DFT results

cubic AlB₃N₄ in P4̄3m was studied in HSE06@PBE, where its computed bandgap equals 5.00 eV.